According to ωB97X-D3(BJ), the first-order saddle point along the gas-phase silylation pathway from BCl3 + SiHCl3 to BCl2SiCl3 + HCl (on the singlet surface) has a B-Cl distance (breaking bond) of 2.10 Å, a B-Cl Mayer bond order (breaking bond) of 0.68, a H-Si distance (breaking bond) of 1.91 Å, a H-Si Mayer bond order (breaking bond) of 0.23, a B-Si distance (forming bond) of 2.14 Å and a B-Si Mayer bond order (forming bond) of 0.64.

At the ωB97X-D3(BJ) level, the gas-phase BCl3 + Al(C2H5)3 ligand-exchange product complex before dissociation into BCl2CH2CH3 and Al(C2H5)2Cl (spin multiplicity 1) shows a B-Cl distance (bond that the reaction breaks) of 1.99 Å, a B-Cl Mayer bond order (bond that the reaction breaks) of 0.74, a Al-C distance (bond that the reaction breaks) of 4.07 Å, a Al-C Mayer bond order (bond that the reaction breaks) of 0.00, a B-C distance (bond that the reaction forms) of 1.58 Å and a B-C Mayer bond order (bond that the reaction forms) of 1.20.

According to ωB97X-D3(BJ), the gas-phase addition TS for MoOCl4 + BCl3 → Mo(BCl2O)Cl5 (reaction step 2 of 2 on the singlet potential energy surface) has a B-Cl distance (bond that the reaction breaks) of 2.46 Å, a B-Cl Mayer bond order (bond that the reaction breaks) of 0.26, a Mo-Cl distance (bond that the reaction forms) of 2.42 Å, a Mo-Cl Mayer bond order (bond that the reaction forms) of 0.92, a B-O distance (bond that the reaction forms) of 1.42 Å and a B-O Mayer bond order (bond that the reaction forms) of 0.95.

According to ωB97X-D3(BJ), gaseous BCl2(NCO) (name: dichloro(isocyanato)borane) has a B-Cl distance (center to ligand) of 1.744 Å, a B-N distance of 1.413 Å, a Cl-B-Cl angle of 119 degrees, a smallest Cl-B-N angle of 120 degrees and a largest Cl-B-N angle of 121 degrees.

According to ωB97X-D3(BJ), a reaction intermediate of BCl3 + BH3 → BHCl2 + BH2Cl (ligand exchange, gas phase) (singlet, with both the reactant and the product bonds) has a B-Cl distance (bond that the reaction forms) of 1.92 Å and a B-Cl Mayer bond order (bond that the reaction forms) of 0.73.

At the ωB97X-D3(BJ) level, the gas-phase protolysis BCl3 + HI → BCl2I + HCl shows a B-Cl distance (reacting bond in the first reactant) of 1.74 Å, a B-Cl Mayer bond order (reacting bond in the first reactant) of 1.33, a Hirshfeld charge on the B in the first reactant of 0.16 e, a H-I distance (reacting bond in the second reactant) of 1.61 Å and a H-I Mayer bond order (reacting bond in the second reactant) of 0.99.

According to ωB97X-D3(BJ), gaseous BCl(OH)2 (name: chlorodihydroxyborane) has a B-Cl distance of 1.792 Å, a B-O distance (center to ligand) of 1.354 Å, a Cl-B-O angle of 120 degrees and a O-B-O angle of 119 degrees.

According to ωB97X-D3(BJ), gaseous BCl2(NEtMe)⁺ (doublet, cation of: dichloro(ethylmethylamino)borane) has a B-Cl distance (center to ligand) of 1.711 Å, a B-N distance of 1.516 Å, a Cl-B-Cl angle of 124 degrees and a Cl-B-N angle of 118 degrees.

According to ωB97X-D3(BJ), gaseous BCl(NEt2)⁻ (singlet, anion of: chloro(diethylamido)boron) has a B-Cl distance of 1.965 Å, a B-N distance of 1.439 Å and a Cl-B-N angle of 107 degrees.

At the ωB97X-D3(BJ) level, gaseous BCl2(NMe2)⁻ (doublet, anion of: dichloro(dimethylamino)borane) (remark: the ion is at best metastable) shows a B-Cl distance (center to ligand) of 1.876 Å, a B-N distance of 1.482 Å, a Cl-B-Cl angle of 110 degrees and a Cl-B-N angle of 113 degrees.

According to ωB97X-D3(BJ), the gas-phase proton-transfer reaction B(CH3)3 + HCl → BCl(CH3)2 + CH4 has a B-Cl distance (new bond in the first product) of 1.78 Å, a B-Cl Mayer bond order (new bond in the first product) of 1.27, a Hirshfeld charge on the B in the first product of 0.20 e, a H-C distance (new bond in the second product) of 1.10 Å and a H-C Mayer bond order (new bond in the second product) of 1.00.

At the ωB97X-D3(BJ) level, the gas-phase ligand exchange BCl3 + Al(CH3)3 → BCl2CH3 + Al(CH3)2Cl shows a B-Cl distance (reacting bond in the first reactant) of 1.74 Å, a B-Cl Mayer bond order (reacting bond in the first reactant) of 1.33, a Hirshfeld charge on the B in the first reactant of 0.16 e, a Al-C distance (reacting bond in the second reactant) of 1.96 Å, a Al-C Mayer bond order (reacting bond in the second reactant) of 1.05 and a Hirshfeld charge on the Al in the second reactant of 0.59 e.